Q: What does TASK give for near-interfacial V_O in an amorphous SiO$_{2}$/InGaZnO$_{4}$ bilayer, both layers amorphous (a-InGaZnO$_{4}$ side of interface 1, d = 3.3 Å) (remark: one site in one model; a metastable level in HSE06; the glass itself may hold the carrier; includes a wider rearrangement of the stack; the same calculation in HSE06 missed its lab check)?
A: The transition level above valence band of amorphous InGaZnO4 (+1/0) is 1.76 eV.